- Al₃Mn₄ [C2/m]: r2SCAN ΔEf -0.17 eV atom⁻¹
- AlPt₂Ca₂ [Fdd2]: r2SCAN ΔEf -1.06 eV atom⁻¹